Calculated properties

[r²SCAN + T-matrix and Boltzmann transport] 3C-SiC (space group F-43m), Er on C's site, charge +3, Er relaxed off the site, like an interstitial beside a vacancy, no free-carrier scattering, 1e20 defects/cm³ (remark: this method missed its lab check on dopants that give free carriers; the defect's scattering is probably a little low; may not be converged in the phonon mesh): lattice thermal conductivity reduction at room temperature = 76 %, thermal resistivity increment ΔW (300 K) = 6.4 m K/kW